First-principles data

| crystal | case | method | remark | result |
|---|---|---|---|---|
| O dangling bond (backed by one Si) with added OH near the interface of SiO2 on the polar faces of 4H-SiC | d = 3.3 Å into a-SiO₂ from interface 1, 4H-SiC(0001) Si face / a-SiO₂ | HSE06 | one site in one model; the site was built around H, so may be tight; a lower structure may be missing; not checked against measurements | dissociation energy into the defect plus a free OH radical (positive if bound), charge 0 conserved 2.08 eV; binding energy (positive if bound) relative to a free OH radical (Fermi level at the VBM of 4H-SiC) 2.08 eV; binding energy (positive if bound) relative to a free OH radical (Fermi level at mid-gap of 4H-SiC) 1.60 eV; binding energy (positive if bound) relative to a free OH radical (Fermi level at the CBM of 4H-SiC) 0.04 eV |
| Ge dangling bond (backed by two Si and one Ge) with added OH near the interface of SiO2 on relaxed Si0.25Ge0.75(001) | z = 1.4 Å into Si₀.₂₅Ge₀.₇₅, with z = 0 at interface 1 | r2SCAN | one site in one model; the site was built around H, so may be tight; a lower structure may be missing; its depth differs with its charge; not checked against measurements | dissociation energy into the defect plus a free OH radical (positive if bound), charge 0 conserved 3.61 eV; OH removal energy to a free OH radical with E_F at the Si₀.₂₅Ge₀.₇₅ valence-band maximum 3.61 eV; binding energy (positive if bound) relative to a free OH radical, Fermi level at mid-gap of Si₀.₂₅Ge₀.₇₅ 3.61 eV; ΔE_b (positive if bound) relative to a free OH radical for E_F = E_CBM(Si₀.₂₅Ge₀.₇₅) 3.42 eV |
| In dangling bond (backed by two P and one O) with added OH near the interface of Al2O3 on In-terminated InP(001) | 0.4 Å into the InP from interface 1, its upper cation-terminated (001) face against Al₂O₃ | HSE06 | one site in one model; includes a wider rearrangement of the stack; the site was built around H, so may be tight; a lower structure may be missing; the passivant also bonds to other atoms; not checked against measurements | OH removal energy to a free OH radical with E_F at the InP valence-band maximum 2.65 eV; binding energy (positive if bound) relative to a free OH radical, Fermi level at mid-gap of InP 3.31 eV |